First-principles data

orthorhombic ScRh₆In₅ in Cmmm, No. 65; DFT (r2SCAN); nearest neighbours (Rh–In): 2.76 Å; nearest neighbours (Sc–Rh): 2.78 Å
YRh5SnP2 in P4/mmm; DFT (r2SCAN) (remark: metallic, and in good metals electrons carry most of the heat); bulk over shear modulus: 1.79; longitudinal sound speed: 5.84 km/s; transverse sound speed: 3.30 km/s; mean sound speed: 3.67 km/s; Debye temperature: 440 K; minimum lattice thermal conductivity: 1.1 W/(m K)
cubic BaCu₃Ti₄O₁₂ in Im-3, No. 204; r2SCAN+U; highest NQR line (O): 0.711 MHz
K2SrOsO6 in I4/m; DFT (r2SCAN); nearest neighbours (Os–O): 1.85 Å; nearest neighbours (Sr–O): 2.44 Å; nearest neighbours (K–O): 2.85 Å
Ba3LuYS6 in R-3c; r2SCAN+rVV10; energy above hull: 0.0 meV/atom; cohesive energy: 5.59 eV/atom; density: 4.86 g/cm³
Pd4Si in Cmmm; DFT (r2SCAN); mean interband ε2 from 800 to 2500 nm: 27
monoclinic Mn₂Pt₄Cu₃ in C2/m, No. 12; DFT (r2SCAN); resistivity times mean free path along worst axis: 26.5 ×10⁻¹⁶ Ω m²
InCr2VO6 in R3; r2SCAN+U; hole mass (in the ab plane): 41 m_e